Calculated properties

Compound, Space group, Functional, Result
VF3, "Pm-3m, no. 221", optB88-vdW, electronic DOS in a window of about ±0.2 eV centered on the Fermi energy 0.733 states/eV per atom; average electron speed at the Fermi level 1.940 10⁵ m/s; spin polarization near EF 100 %; maximum atom-resolved spin moment 1.831 μ_B
Ra2YAsO6, "Fm-3m, no. 225", r²SCAN, calculated bandgap 3.9 eV